With PBEsol on r2SCAN+rVV10 geometries, we obtain for a free-standing (111) slab of polar orthorhombic (Pca21) Hf0.5Zr0.5O2 with 5 cation layers (polarized along c, alternating planes of hafnium and zirconium, 2 oxygen per 45 Å² of each face exchanged one-to-one for NH) (remark: not checked against measurements; includes the effect of the field from its faces' net charge) a slab excess energy over the bulk crystal and isolated NH3 and H2O at 0 K, divided by the combined area of both faces of 1.975 J/m^2, a total energy referenced to the monoclinic (P21/c) bulk crystal and isolated NH3 and H2O at T = 0 K of 614.7 meV per cation and a reaction energy relative to the bare film per O replaced by NH, with NH3 consumed and H2O released (negative if favorable) of 0.885 eV.
With r2SCAN+rVV10, we obtain for a free-standing (011) slab of polar orthorhombic (Pca21) HfO2 with 8 cation layers (bulk polarization along c, 1×2 supercell, OH⁻ on the positive termination and H⁺ on the negative one, each at a coverage of 1 per 74 Å² cell) (remark: not checked against measurements; includes the effect of the field from its faces' net charge) a slab energy in excess of the bulk crystal and free H2O at 0 K, divided by the total area of both surfaces of 1.786 J/m^2 and an E − E_ref (ref.: bulk monoclinic P21/c with isolated H2O at 0 K) of 562.2 meV per cation.
With r2SCAN+rVV10, we obtain for a vacuum-separated ZrO2 (001) slab containing 2 cation planes and constructed from the nonpolar orthorhombic structure (space group Pbcn) (orientation given in the axes of a 5.0 × 5.6 × 5.2 Å cell, both faces clean) (remark: not checked against measurements; the Pbcn crystal isn't quite a minimum; the film left that phase as it relaxed, and what it became depends on the search) a surface excess energy per unit area relative to the parent crystal, averaged over both sides of 1.470 J/m^2, an energy above the bulk monoclinic (P21/c) polymorph of 1437.9 meV per cation and an abs(E_vac(top face) − E_vac(bottom face)) of 0.00 eV.